{"formula": "intermetallic KPdSn₃", "sg": "#107", "case": "neutral vacancy on the Sn sublattice (V_{Sn})", "xc": "r²SCAN with the RPA's correction", "RPA-corrected tin vacancy formation energy [eV]": 1.40}